First-principles data

According to DFT-PBEsol, a (010)-oriented Ta3Hf surface in Cmmm, #65 (film thickness 4.7 Å) has an average nearest-neighbor distance ⟨dNN⟩ of 2.736 Å, a film thickness (nucleus to nucleus) of 2.423 Å and a min. internuclear distance of 2.656 Å.
According to PET-MAD-S 1.6 (machine-learned potential), TiNb4N5 in I4/mmm, #139 has a volume of 11 Å3/atom.